First-principles data

Within r²SCAN+rVV10, tetragonal PbIn₂F₄ [I4/mmm] is found to have a m_e* in the ab plane of 0.23 m₀ and an effective electron mass in the c direction of 0.70 m₀. rhombohedral CmAuAl₄Ge₂ [R3̄m] was studied in r²SCAN, where its optical absorption per unit volume of a small spherical particle in water between 400 and 700 nm equals 10 μm²/μm³ and its optical absorption per unit volume of a small spherical particle in water between 700 and 1350 nm equals 5.3 μm²/μm³.